formula & symmetry & system & method & lattice constant a [Å] & density [g/cm³] & mean distance to the nearest neighbour [Å] & mean distance from the Pb site to its 12 nearest neighbours [Å] & lab value \\
\hline
PbSnO3 & Pm-3m & at 10 GPa & DFT (PBEsol) & 4.003 & 9.682 & 2.167 & 2.830 & PbSnO3 (phase not stated) at ambient pressure: density = 8.1 g/cm³ \\